DFT results

bare Cu(110), ordered monolayer of the phosphonic acid C8H19O3P (R-PO(OH)2 → RPO3H* + ½ H2, R = octyl)
functional: BEEF-vdW on rev-vdW-DF2 geometries
remark: this kind of calculation missed its lab check
surface coverage that minimizes the energy per molecule (out of 3.19, 3.72 and 4.46): 3.72 molecules/nm²

unfunctionalized RuAl(110), ordered monolayer of the carboxylic acid C7HF5O2 (R-COOH → RCOO* + ½ H2, R = pentafluorophenyl)
functional: rev-vdW-DF2
remark: this kind of calculation missed its lab check; r2SCAN+rVV10's magnetism here may be an artefact
surface coverage that minimizes the energy per molecule (out of 2.66, 3.19 and 3.99): 3.99 molecules/nm²

pristine (110) surface of rutile GeO2, ordered monolayer of C6H6O (R-OH → RO* + H*, R = phenyl, H* on a surface anion)
functional: rev-vdW-DF2
remark: this kind of calculation missed its lab check; sensitive to the slab's thickness; at one density or more, protons moved, so the layer isn't quite the equation's product
surface coverage that minimizes the energy per molecule (out of 2.8, 3.74 and 4.2): 2.80 molecules/nm²

pristine (110) surface of rutile TiO2, ordered monolayer of the carboxylic acid C8H8O2 (R-COOH → RCOO* + H*, R = benzyl, H* on a surface anion)
functional: rev-vdW-DF2
remark: this kind of calculation missed its lab check; sensitive to the slab's thickness; at one density or more, not every molecule is bonded to the surface; at one density or more, protons moved, so the layer isn't quite the equation's product
surface coverage that minimizes the energy per molecule (out of 2.61, 3.49 and 5.23): 2.61 molecules/nm²